Calculated properties

At the hybrid DFT (HSE06) level, InSbO4 [Cmcm] (on the lattice of InAsO4) (remark: without LO-TO splitting) shows a highest zone-center phonon frequency of 827 cm⁻¹.
At the DFT (r2SCAN) level, NiAgPb4 [P4/mmm] (remark: without LO-TO splitting) shows a highest zone-center phonon frequency of 121 cm⁻¹.